β-Ga2O3 (C2/m) with P on 1.67% of the Ga sites (6.3×10²⁰ cm⁻³), periodic array of neutral dopants, site beside 4 O, at the undoped r2SCAN lattice, a competing form, site symmetry m
functional: DFT (r2SCAN)
remark: not checked against measurements
energy relative to the preferred form with site symmetry m: 0.45 eV
avg. NN bond length at the P atom: 1.833 angstrom
shortest bond length around P: 1.624 angstrom
max. P NN distance: 2.350 angstrom
shift of P away from its nominal lattice site: 0.28 angstrom

S-doped 4H-SiC (P6₃mc, 1.3×10²¹ cm⁻³, 2.78% of C sites substituted), periodic array of neutral dopants, site beside 4 Si (hexagonal), at the undoped r2SCAN lattice, lowest competing form, site symmetry 3m
functional: DFT (r2SCAN)
remark: not checked against measurements
energy relative to the preferred form with site symmetry m: 0.21 eV
avg. NN bond length at the S atom: 2.191 angstrom
shortest bond length around S: 2.186 angstrom
max. S NN distance: 2.193 angstrom
shift of S away from its nominal lattice site: 0.02 angstrom

heavily arsenic-doped β-Ga2O3 (C2/m) with dopants occupying 4.17% of the gallium sites (1.6×10²¹ atoms/cm³), periodic array of neutral dopants, site beside 6 O, at the undoped r2SCAN lattice, lowest competing form, moved to the site beside 4 O, site symmetry m
functional: DFT (r2SCAN)
remark: not checked against measurements
energy relative to the preferred form with site symmetry m: 0.22 eV
avg. NN bond length at the As atom: 1.930 angstrom
shortest bond length around As: 1.823 angstrom
max. As NN distance: 2.165 angstrom
shift of As away from its nominal lattice site: 0.27 angstrom

4H-SiC (P63mc) with Te on 0.781% of the C sites (3.8×10²⁰ cm⁻³), periodic array of neutral dopants, site beside 4 Si (hexagonal), at the undoped r2SCAN lattice, second-lowest competing form, site symmetry 3m
functional: DFT (r2SCAN)
remark: not checked against measurements
energy relative to the preferred form with site symmetry m: 0.20 eV
avg. NN bond length at the Te atom: 2.372 angstrom
shortest bond length around Te: 2.361 angstrom
max. Te NN distance: 2.375 angstrom
shift of Te away from its nominal lattice site: 0.05 angstrom